First-principles data

Formula  Space group  Case  Functional  Share of 589 nm light that the free film absorbs [%]  Share of 193 nm light that the free film absorbs [%]
SiN2  Pa-3  (001) surface, 8.9 Å film  HSEsol  0.000  3.107